First-principles data

Formula, Case, Method, Zero-point energy [eV]
gaseous InMe2(hfac)⁻, "doublet, anion of: (hexafluoroacetylacetonato)dimethylindium", ωB97X-D3(BJ), 3.685
gaseous InMe2(iPr), name: isopropyldimethylindium, ωB97X-D3(BJ), 4.451